Computed values

1. double perovskite Sr2CaMoO6, partner: Ag(001), face: (1 1 -1): r²SCAN adhesion work on the Ag(001) surface (r2SCAN meta-GGA) 0.55 J/m2, adhesion-to-cohesion ratio for contact with silver (001) at the r²SCAN level 0.27